{"formula": "amorphous InGaZnO₄ (a-InGaZnO₄)", "case": "Zn atom (neighbours O at 1.90, 1.94, 2.10 and 2.17 Å; nearest metal Zn at 2.65 Å; 2.21 Å from the defect) at an O vacancy (charge +1; the missing O was bonded to 1 In, 1 Ga and 2 Zn; nearest metals Ga at 1.9 Å, Zn at 2.2 Å, Zn at 2.3 Å, In at 2.5 Å and Zn at 3.3 Å)", "xc": "HSE06 on r2SCAN geometries", "remark": "not checked against measurements; a learned potential made the glass; it may ionize in a larger cell; the isotropic part lacks core polarization; this form is never the stable one in HSE06", "a_iso(⁶⁷Zn) [MHz]": 20.0, "principal ⁶⁷Zn hyperfine coupling constant of smallest magnitude [MHz]": 17.2, "principal value of A(⁶⁷Zn) with the second-largest magnitude [MHz]": 20.0, "zinc-67 principal hyperfine parameter A of largest magnitude [MHz]": 22.8}
{"formula": "amorphous SiO₂ film surface with an areal OH density of 4.1/nm²", "case": "tricarbonyl(2,3-dimethylbutadiene)ruthenium adsorbed on a full inhibitor layer of (dimethylamino)trimethylsilane (bound by SiMe3(NMe2) + H* → SiC3H9* + C2H7N; 2.8 per nm²), less one molecule per cell,, in-plane cell area 1.45 nm², pressure of the gas 10 Pa", "xc": "transition-state theory on optB88-vdW//r2SCAN+rVV10", "remark": "not checked against measurements; one patch of a glass that a learned potential made; the slab has a lower form; with estimated vibrations", "log10 θeq of the intact molecule at 250 °C, neglecting reactions": -7.1}